Simulation summary

| Formula | Case | Functional | Remark | Length of the shortest adsorbate-to-surface O-Mo bond [Å] |
|---|---|---|---|---|
| AlMe2(OiPr) adsorbed on bare Mo(110) | coverage 0.89 × 10¹⁴ cm⁻², molecular state | vdW-DF2 | at best metastable, as a reacted form is lower in r2SCAN+rVV10 | 2.16 |
| O adsorption on bare β-Mo2N(001) | coverage of 0.69 nm⁻² | r2SCAN+rVV10 | the surface is metastable, as it has a lower form | 1.99 |